Computed values

vdW-DF2 predicts that rhombohedral carbon (C) in R-3m (+1% strain along the [1-100] axis, no transverse cell relaxation) has an E_strain of 2.785 meV per atom and a uniaxial stress (tension positive) of 9.528 GPa.
PET-OMat-S (machine-learned potential) gives hexagonal yttrium oxide in P-3m1 ((0001) biaxial strain, ε = +0.5%) an E_strain of 0.578 meV per atom and an average in-plane stress (tensile positive) of 1.320 GPa.
MACE-MPA-0 (machine-learned potential) predicts that SiGe in Pmma (+1% biaxial strain in the (010) plane) has an E_strain of 2.217 meV per atom and an average in-plane stress (tensile positive) of 1.611 GPa.
PBEsol predicts that Cu3TaTe3Se in R3m (-1.2% biaxial strain in the (10-10) plane) has an E_strain of 2.190 meV per atom.
SevenNet-l3i5 (machine-learned potential) predicts that VHfCN in R3m (-1% biaxial strain in the (0001) plane) has an E_strain of 3.769 meV per atom and an average in-plane stress (tensile positive) of -5.825 GPa.
MACE-MPA-0 (machine-learned potential) predicts that tetragonal CuVOTe in P4/nmm ((001) biaxial strain, ε = -1%) has an E_strain of 1.298 meV per atom and an average in-plane stress (tensile positive) of -1.258 GPa.
rigid-ion Morse (force field) gives tetragonal ordered Mg0.5Zn0.5O in I41/amd ([100] axis strained uniaxially by +0.5%) an E_strain of 0.172 meV per atom and a uniaxial stress (tension positive) of 1.177 GPa.
PET-OMat-S (machine-learned potential) gives orthorhombic gallium aluminum arsenide Ga2AlAs3 in Imm2 (+1.6% strain along the [010] axis, no transverse cell relaxation) an E_strain of 2.218 meV per atom and a uniaxial stress (tension positive) of 1.856 GPa.
PBEsol gives TiPtSi in Pnma (+1.6% biaxial strain in the (001) plane) an E_strain of 7.944 meV per atom and an average in-plane stress (tensile positive) of 5.418 GPa.
PET-OMat-S+D3(BJ) (machine-learned potential) predicts that hexagonal ordered AlSe0.5S0.5 in P-6m2 ((0001) biaxial strain, ε = -0.8%) has an E_strain of 1.170 meV per atom and an average in-plane stress (tensile positive) of -1.043 GPa.
PBEsol+U gives tetragonal SrTiO3 in I4/mcm (+2% uniaxial strain along [001]) an E_strain of 3.750 meV per atom and a uniaxial stress (tension positive) of 5.028 GPa.
PBEsol gives Sn2Sb2Se5 in Cm (+0.8% biaxial strain in the (001) plane) (remark: doubtful) an E_strain of 1.080 meV per atom.
MACE-MPA-0+D3(BJ) (machine-learned potential) gives wurtzite CdS in P63mc (+2% uniaxial strain along [11-20]) an E_strain of 0.853 meV per atom and a uniaxial stress (tension positive) of 0.559 GPa.
PET-OMAD-S (machine-learned potential) predicts that rhombohedral magnesium tin arsenide Mg2Sn2As3 in R3m ((10-10) in-plane biaxial strain of -3%, no out-of-plane cell relaxation) has an E_strain of 14.84 meV per atom and an average in-plane stress (tensile positive) of -3.827 GPa.
LDA gives tetragonal barium zirconium tin oxide Ba2ZrSnO6 in P4/mmm ((001) biaxial strain, ε = +1.2%) an E_strain of 4.482 meV per atom and an average in-plane stress (tensile positive) of 4.075 GPa.
PBE predicts that monoclinic barium cadmium arsenide Ba3Cd2As4 in C2/m ((100) biaxial strain, ε = -0.5%) has an E_strain of 0.447 meV per atom and an average in-plane stress (tensile positive) of -0.433 GPa.
PET-MAD-S 1.6 (machine-learned potential) predicts that a 2D slab of molybdenum rhenium selenide MoReSe4 (+0.75% uniaxial strain along the shortest lattice vector) has an E_strain of 0.245 meV per atom and a uniaxial stress (tension positive) of 0.344 N/m.
PBE+D3(BJ) predicts that rhombohedral ordered Hg0.5Zn0.5Se0.5Te0.5 in R3m ([0001] axis strained uniaxially by -3%) has an E_strain of 5.506 meV per atom and a uniaxial stress (tension positive) of -1.919 GPa.
rigid-ion Morse (force field) predicts that MgZn3O4 in P3m1 (-3% biaxial strain in the (0001) plane) has an E_strain of 12.94 meV per atom and an average in-plane stress (tensile positive) of -6.170 GPa.
PET-OMAD-S (machine-learned potential) gives orthorhombic ordered Sn0.5Si0.5O2 in Cmmm ((001) biaxial strain, ε = +1.6%) an E_strain of 6.252 meV per atom and an average in-plane stress (tensile positive) of 6.093 GPa.
SevenNet-l3i5 (machine-learned potential) predicts that AlB2-type scandium diboride ([11-20] axis strained uniaxially by +1%) has an E_strain of 1.067 meV per atom and a uniaxial stress (tension positive) of 3.385 GPa.
PET-MAD-S 1.6 (machine-learned potential) gives orthorhombic Ti-Ta-Al compound TiTaAl6 in Cmmm ((001) biaxial strain, ε = -3%) an E_strain of 27.40 meV per atom and an average in-plane stress (tensile positive) of -10.20 GPa.
SevenNet-l3i5 (machine-learned potential) predicts that hexagonal perovskite rubidium nickel chloride ((0001) biaxial strain, ε = -2.25%) has an E_strain of 3.720 meV per atom and an average in-plane stress (tensile positive) of -1.084 GPa.
rigid-ion Morse (force field) gives orthorhombic barium zirconium titanium oxide Ba3ZrTi2O9 in Cmm2 ((100) biaxial strain, ε = +1.6%) (remark: doubtful) an E_strain of 7.171 meV per atom and an average in-plane stress (tensile positive) of 5.205 GPa.